Simulation summary

GeSn (space group P21, No. 4) by DFT (PBEsol) => calculated electronic band gap 0.00 eV
GeHgSe(110) surface (space group Pmn21, No. 31), t_film = 9.9 Å by hybrid DFT (HSE06) => calculated electronic band gap 0.69 eV
CsMo3S3(0001) surface (space group P63/m, No. 176), t_film = 8.8 Å by hybrid DFT (HSE06) => calculated electronic band gap 0.22 eV
PRh3Y(100) surface (space group I4mm, No. 107), t_film = 5.9 Å by hybrid DFT (HSE06) => calculated electronic band gap 0.00 eV
Ba2Zn2PBiO (space group P1) by B3LYP => calculated electronic band gap 1.24 eV
AgCuIn2Te4(100) surface (space group I-42m, No. 121), t_film = 9.5 Å by DFT (PBEsol) => calculated electronic band gap 0.23 eV
Fe3PdPt2(110) surface (space group P4/mmm, No. 123), t_film = 7.6 Å by HISS => calculated electronic band gap 0.00 eV
AlFeNi4(100) surface (space group C2/m, No. 12), t_film = 3.8 Å by PBEsol+SOC => calculated electronic band gap 0.00 eV
Fe4MgSn6(100) surface (space group I-42m, No. 121), t_film = 9.8 Å by PBEsol+DMFT => calculated electronic band gap 0.00 eV
Hf6In2S(111) surface (space group Fm-3m, No. 225), t_film = 10.5 Å by DFT (r2SCAN) => calculated electronic band gap 0.00 eV
Be5MgNiO8 (space group Immm, No. 71) by DFT (r2SCAN) => calculated electronic band gap 1.97 eV
yttrium tribromide (space group R-3, No. 148), nanosheet, 4L by HSE06+D3(BJ) => calculated electronic band gap 5.09 eV
AsGa3In2P4(010) surface (space group Cm, No. 8), t_film = 8.0 Å by HISS+SOC => calculated electronic band gap 2.16 eV
LiNbOsSn (space group F-43m), (110) surface, 8.9 Å film by HISS => calculated electronic band gap 0.00 eV
CaPdO3 (space group P6322) by EV93 => calculated electronic band gap 1.89 eV
Nb6Cu7 (space group R-3m) by optB88-vdW => calculated electronic band gap 0.00 eV